Simulation summary

| crystal | symmetry | theory | remark | net moment [μB/atom] |
|---|---|---|---|---|
| Cu₉Ge | No. 148 | r2SCAN meta-GGA | - | 0.0 |
| RbPt2S3 | R-3m | HSEsol | - | 0.0 |
| Ti₂Pb | No. 194 | r2SCAN meta-GGA | - | 0.0 |
| Co2Mn5S8 | Cm | r2SCAN meta-GGA | the magnetic order is undecided | 0.5 |
| Mg₂ZrAu | No. 147 | r2SCAN meta-GGA | - | 0.0 |
| Ge₃SiTe₅ | No. 147 | r2SCAN meta-GGA | - | 0.0 |
| Fe₂HfSe₄ | No. 12 | r²SCAN+U+rVV10 | - | 0.0 |
| Ca₂TaTe₄ | No. 8 | r2SCAN meta-GGA | the magnetic order is undecided | 0.0 |
| Na2SnOsO6 | P21/c | r²SCANh | - | 0.2 |
| YSc4N5 | P-3m1 | r2SCAN meta-GGA | - | 0.0 |
| MgSc₃GeN₅ | No. 1 | r2SCAN meta-GGA | - | 0.0 |
| AgNbO₂(O₂) | No. 7 | r2SCAN meta-GGA | - | 0.0 |
| AgCuFe₂Se₄ | No. 82 | HSEsol | - | 0.0 |
| NiWSiO₆ | No. 33 | r²SCAN+U | the magnetic order is undecided | 0.2 |
| BeSi2Sb2 | C2/c | r²SCAN+rVV10 | - | 0.0 |
| Ag₂PtZrO₅ | No. 31 | r2SCAN meta-GGA | - | 0.0 |